We ran rev-vdW-DF2 on an adlayer of AlF on Al-terminated Ni2Al3(10-11) (1.21 nm² cell) and found that its work function (11.6 per nm²) is 4.53 eV and its work function (12.4 per nm²) is 4.67 eV.